First-principles data

- B on Si's site with added H near the interface of nitrided SiO2 on 4H-SiC(11-20), depth 1.9 Å in 4H-SiC, interface 1: HSE (remark: one site in one model; this method missed its lab check) isotropic hyperfine coupling constant A_iso of the 11B nucleus with the most spin density, charge state -1 37.8 MHz